DFT results

Compound & Case & Method & Mean length of the Pb atom's bonds to the host (as an adatom) [Å] & Mean length of the Pb atom's bonds to the host (in the top layer) [Å] \\
\hline
bare Si(001)-(2×1) surface, biaxial strain −1.5% & reaction Pb (adatom) + Si (top layer) → Pb (top layer) + Si (adatom) (incorporation of an adatom), 2.29 nm² cell & r2SCAN+rVV10 & 2.84 & 2.76 \\